Simulation summary

Compound	Symmetry	Case	Theory	Result
L12 TiCo3(111)	Pm-3m, no. 221	8.2-Å-thick slab	PBEsol	average nearest-neighbor distance 2.452 Å; extent of the slab's atomic coordinates along the surface normal 6.140 Å; shortest interatomic distance d_min 2.439 Å
gallium antimonide	-	(110)-cut slab, approximately 9 Å thick, with P on the outermost Sb sites	PBEsol	average nearest-neighbor distance 2.453 Å; thickness between the outermost atoms 6.254 Å; distance from a substituted site to the nearest host atom in the film 2.354 Å
SnPb2SeTe2(11-20)	P-3m1, no. 164	4.4-Å-thick slab	r²SCAN	average nearest-neighbor distance 2.887 Å; extent of the slab's atomic coordinates along the surface normal 2.075 Å; shortest interatomic distance d_min 2.838 Å
ordered In0.5Ga0.5P0.5Sb0.5(11-20)	P3m1, no. 156	4.2-Å-thick slab	PBEsol	average nearest-neighbor distance 2.423 Å; extent of the slab's atomic coordinates along the surface normal 2.854 Å; shortest interatomic distance d_min 2.303 Å
NbTiO4 (niobium titanium oxide)	Cmmm, no. 65	(100) surface, 6.7-Å-thick slab	PBE	average nearest-neighbor distance 1.911 Å; extent of the slab's atomic coordinates along the surface normal 6.259 Å; shortest interatomic distance d_min 1.820 Å
ordered Ga0.5Al0.5Sb(100)	P-4m2, no. 115	10.9-Å-thick slab	PBEsol	average nearest-neighbor distance 2.647 Å; extent of the slab's atomic coordinates along the surface normal 9.226 Å; shortest interatomic distance d_min 2.616 Å
Y2Sc3N5 (yttrium scandium nitride)	-	(100)-cut slab, roughly 10 Å in thickness, a {211} face of the cubic parent, outermost yttrium substituted with indium	PBEsol	average nearest-neighbor distance 2.159 Å; thickness between the outermost atoms 7.995 Å; distance from a substituted site to the nearest host atom in the film 2.175 Å
ordered Zr0.5Ti0.5Si2(001)	C2/m, no. 12	7.2-Å-thick slab	r²SCAN	average nearest-neighbor distance 2.478 Å; extent of the slab's atomic coordinates along the surface normal 5.481 Å; shortest interatomic distance d_min 2.330 Å